Computed values

According to HSE06, N on O's site next to interstitial H in HfO2 [Pca21] (charge -1, spin 1/2, on the O site with 3 Hf at a mean 2.10 Å, about C1 symmetry, nucleus: Hf with 7 O at 2.06 to 2.26 Å, with the most spin) (remark: hardly checked against measurements for such a metal; this charge is never the stable one; the electron may be partly the host's own; the orbital term is left out, and may be large; the isotropic part lacks core polarization) has an isotropic ¹⁷⁷Hf hyperfine coupling a of -4.68 MHz and an axial ¹⁷⁷Hf hyperfine coupling b (A∥ = a + 2b) of 9.27 MHz.